Computed values

| compound | space group | experiment | functional | formation energy from the elements [eV per atom] |
|---|---|---|---|---|
| PtZn4 | I4/m | - | r²SCAN | -0.35 |
| BaKrF8 | P422 | - | r²SCAN+rVV10 | -1.06 |
| Ni5O8 | P2/m | - | r²SCAN+U | -0.87 |
| HgBS | P-3m1 | - | r²SCAN+rVV10 | -0.29 |
| ScTi4Ni4CuGe5 | I-4 | - | HSE | -0.69 |
| Al2WSiON4 | P3m1 | - | r²SCAN+rVV10 | -1.59 |
| Zn3BeS4 | R3m | - | r²SCANh | -1.04 |
| Ga2Al | P-3m1 | - | r²SCAN | 0.11 |
| TaVO4 | I4_1md | - | r²SCAN+U | -2.94 |
| Na3In2Hf4N8F | R-3m | - | HSE | -1.23 |
| AgAuPa2N4 | R-3m | - | HSE | -1.08 |
| germanium(II) sulfide | Cmcm | GeS (orthorhombic, Pnma): formation enthalpy -69 kJ/mol | rev-vdW-DF2 | -0.29 |
| LaAgCd10 | I4_1/amd | - | r²SCAN | -0.18 |
| Ni4VO4(PO4)F2 | P2_1/c | - | r²SCAN+U | -1.98 |
| Ge3N4 | I-43d | Ge3N4 (phase not stated): formation enthalpy -63 kJ/mol, or -0.0933 eV/atom | r²SCAN | -0.11 |
| Zn4GaSbTe4 | R3m | - | HSE06+D3 | -0.45 |